Simulation summary

Sr4Au6GaSi (No. 42) / HSE06 (remark: doubtful: the cell and its end members may not have kept one structure) / mixing enthalpy with respect to Pmm2 Sr2Au3Ga and Pmm2 Sr2Au3Si: -6.312 meV atom⁻¹